Calculated properties

1. hydroxylated α-cristobalite SiO2(101) (single silanols, 4.9 OH/nm²), band of the C-C stretch of CH bonded to two C and Hf (mixed with the bend of CH bonded to two C and Hf; the 2nd highest in wavenumber of 3 such; 6 modes per cell) at the reacting site after the step O-H* + Hf(MeCp)2Me(OMe) → O-Hf(MeCp)2Me* + MeOH, 1.6 nm² cell: r2SCAN+rVV10 (remark: such values missed their lab check in r2SCAN+rVV10; the product may have lower forms) harmonic band position averaged over modes with intensities as weights 1419 cm⁻¹, harmonic frequency with H replaced by D 1362 cm⁻¹